pristine tungsten (110) substrate, surface W atom (bonded to 10 W, and to N of the adsorbate; 0.2 Å above the adsorbate-free surface's top heavy atom) beside intact adsorbed HfCp(NMe2)3, coverage 0.88 per nm² by r²SCAN on r²SCAN+rVV10 geometries (remark: partly dissociated, with a bond stretched by over 18%) -> Bader charge of W (ground state) 0.27 e, Bader charge of W (with the core hole, counting its charge) -0.34 e
2H-molybdenum disulfide (space group P63/mmc, #194), W atom occupying a Mo lattice site paired with a C atom occupying a S lattice site, 2H polytype, at the measured lattice, charge 0, atom: W with 1 C at 2.02 Å and 5 S at 2.40 to 2.44 Å, part of the defect by DFT-r2SCAN -> Bader charge of W (ground state) 1.48 e
single W impurity atom in a bond-switched amorphous SiO2 network at ordinary density, charge +1, mean over cells by DFT-r2SCAN (remark: the glass is a bond-switching model) -> Bader charge of W (at the transition state of migration) 0.90 e, net spin moment (at the transition state of migration) 2 μB, distance from W to its nearest atom (at the transition state of migration) 1.90 Å, strain energy of the glass (at the transition state of migration) 5.22 eV
ZrSi2 (zirconium disilicide) (space group Cmcm, #63), W atom occupying a Zr lattice site by DFT-r2SCAN -> Bader charge of W 0.38 e, magnetic moment of W 0 μB, relaxation volume -8.9 Å³, shortest W-Si distance 2.66 Å